Computed values

transition-state theory on optB88-vdW//r²SCAN+rVV10 predicts that the reaction Mo(C6H6)2 → Mo(C6H6)* + C6H6 on amorphous Si3N4 with 4.3 NH2 and 4.3 NH per nm² (1.16 nm² cell, gas at 10 Pa) (remark: r2SCAN+rVV10 missed its lab check on sticking probabilities; a lower path may exist; its edge-sharing tetrahedra may be unusually reactive; one patch of a glass that a learned potential made; the saddle may be that of another motion; the slab has a lower form) has a Arrhenius activation energy of the reaction from the adsorbed state (250 °C) of 1.93 eV, a log10 of the rate constant of the reaction from the adsorbed state in s⁻¹ (250 °C) of -6.1 and a log10 of the reverse rate constant in s⁻¹ (250 °C) of 3.6. transition-state theory on HSE06-D3(BJ)//r²SCAN+rVV10 predicts that the reaction O-H* + HfCpCl3 → O-Hf(C5H5)Cl2* + HCl (HfCpCl3 = trichloro(cyclopentadienyl)hafnium) on methylated amorphous SiO₂ with 2.8 Si-CH₃/nm² and 1.4 OH/nm² (model of SiOCH) (lateral cell area 1.45 nm², under 10 Pa of gas) (remark: r2SCAN+rVV10 missed its lab check on sticking probabilities; one patch of a glass that a learned potential made; the slab may have a lower form) has a Arrhenius activation energy of the reaction from the adsorbed state (250 °C) of 0.36 eV, a log10 of the rate constant of the reaction from the adsorbed state in s⁻¹ (250 °C) of 9.3, a log10 of the reverse rate constant in s⁻¹ (250 °C) of 8.8 and a log10 of the reaction probability per collision (250 °C) of -1.7. transition-state theory on optB88-vdW//r²SCAN+rVV10 gives the reaction Si-H* + Ru(tmm)(CO)3 → Si-Ru(CO)3(tmm·H)* (Ru(tmm)(CO)3 = tricarbonyl(trimethylenemethane)ruthenium) on Si(100) (2×1) reconstructed surface with every dimer atom capped by one H (lateral cell area 1.18 nm², under 10 Pa of gas) (remark: r2SCAN+rVV10 missed its lab check on sticking probabilities; from a constrained structure, not a true saddle; with estimated vibrations) a Arrhenius activation energy of the reaction from the adsorbed state (250 °C) of 1.52 eV, a log10 of the rate constant of the reaction from the adsorbed state in s⁻¹ (250 °C) of -0.9, a log10 of the reverse rate constant in s⁻¹ (250 °C) of -1.9 and a log10 of the forward rate per site in s⁻¹, ignoring the reverse reaction (250 °C) of -9.7. transition-state theory on rev-vdW-DF2//r²SCAN+rVV10 predicts that the reaction Hf(MeCp)2Me(OMe) → C14H19HfO* + H* (by C-H scission; Hf(MeCp)2Me(OMe) = methoxo(methyl)bis(methylcyclopentadienyl)hafnium) at a full inhibitor layer of (dimethylamino)trimethylsilane (bound by SiMe3(NMe2) → SiC5H14N* + ½ H2; 1.9 per nm²) on clean Ru(0001) surface (lateral cell area 1.57 nm², under 10 Pa of gas) (remark: not checked against measurements; an unconfirmed saddle; the inhibitors move aside, over an unknown barrier; with estimated vibrations) has a Arrhenius activation energy of the reaction from the adsorbed state (250 °C) of 0.72 eV, a log10 of the rate constant of the reaction from the adsorbed state in s⁻¹ (250 °C) of 3.5, a log10 of the reverse rate constant in s⁻¹ (250 °C) of 10.0 and a log10 of the reaction probability per collision (250 °C) of -10.8. transition-state theory on r²SCAN+rVV10 gives the reaction Ru(tmm)(CO)3 → C7H5O3Ru* + H* (by C-H scission; Ru(tmm)(CO)3 = tricarbonyl(trimethylenemethane)ruthenium) at a full inhibitor layer of pyridine (bound by pyridine → C5H4N* + ½ H2; 4.7 per nm²), less one molecule per cell, on clean W(110) surface (lateral cell area 1.48 nm², under 10 Pa of gas) (remark: not checked against measurements; from a constrained structure, not a true saddle; the inhibitors move aside, over an unknown barrier; the top may be a constrained point on the way into the layer; with estimated vibrations) a Arrhenius activation energy of the reaction from the adsorbed state (250 °C) of 0.72 eV, a log10 of the prefactor of the reaction from the adsorbed state in s⁻¹ (250 °C) of 10.4, a log10 of the rate constant of the reaction from the adsorbed state in s⁻¹ (250 °C) of 3.4, a log10 of the reverse rate constant in s⁻¹ (250 °C) of 1.6 and a log10 of the reaction probability per collision (250 °C) of -7.1. transition-state theory on rev-vdW-DF2//r²SCAN+rVV10 gives the reaction [C6H6N]* + MoOF4 → F* + [C6H6N]MoOF3 at a full inhibitor layer of aniline (bound by aniline + OH* → C6H6N* + H2O; 4.5 per nm²) on amorphous Al₂O₃ film surface with an areal OH density of 7.2/nm² (lateral cell area 1.11 nm², under 10 Pa of gas) (remark: not checked against measurements; from a constrained structure, not a true saddle; one patch of a glass that a learned potential made; the slab has a lower form; the top may be a constrained point on the way into the layer; with estimated vibrations) a Arrhenius activation energy of the reaction from the adsorbed state (400 °C) of 1.01 eV, a log10 of the rate constant of the reaction from the adsorbed state in s⁻¹ (400 °C) of 4.6 and a log10 of the reaction probability per collision (400 °C) of -9.5. transition-state theory on optB88-vdW//r²SCAN+rVV10 predicts that the reaction OH* + BuSH → SBu* + H2O (BuSH = butanethiol) on Cu2O(100) with 5.6 bridging OH per nm² (a model of copper's native oxide) (1.43 nm² cell, gas at 10 Pa) (remark: r2SCAN+rVV10 missed its lab check on sticking probabilities) has a Arrhenius activation energy of the reaction from the adsorbed state (250 °C) of 0.57 eV, a log10 of the rate constant of the reaction from the adsorbed state in s⁻¹ (250 °C) of 7.0, a log10 of the reverse rate constant in s⁻¹ (250 °C) of 9.2 and a log10 of the reaction probability per collision (250 °C) of -3.3. transition-state theory on optB88-vdW//r²SCAN+rVV10 predicts that the reaction O-H* + RuO4 → O-RuO3(OH)* on 4H-SiC(0001) with 1 ML of OH (one atop each surface Si) (lateral cell area 0.98 nm², under 10 Pa of gas) (remark: r2SCAN+rVV10 missed its lab check on sticking probabilities; a higher saddle may lie on the way; an electron probably moves on adsorption; on the hexagonally stacked one of this polytype's two terraces; the path was followed in a higher electronic state) has a Arrhenius activation energy of the reaction from the adsorbed state (250 °C) of 1.27 eV, a log10 of the rate constant of the reaction from the adsorbed state in s⁻¹ (250 °C) of -0.6 and a log10 of the forward rate per site in s⁻¹, ignoring the reverse reaction (250 °C) of -8.8.